Computed values

Crystal & System & Theory & Remark & Isotropic ²⁷Al hyperfine coupling a [MHz] & Axial ²⁷Al hyperfine coupling b (A∥ = a + 2b) [MHz] \\
\hline
w-aluminum nitride & Va_N-Hf_Al pair, charge -1, spin 1/2, about C1 symmetry, nucleus: Al with 4 N at 1.87 to 1.90 Å, 5.28 Å from the atom with the most spin & PBEsol on HSE06 geometries & the isotropic part lacks core polarization & 29.7 & 1.98 \\
alpha-aluminium oxide & Hᵢ-Ca_Al pair, charge +1, spin 1/2, about C1 symmetry, nucleus: Al with 6 O at 1.79 to 2.03 Å, 2.01 Å from the atom with the most spin & PBEsol on HSE06 geometries & the isotropic part lacks core polarization & -11.5 & 0.67 \\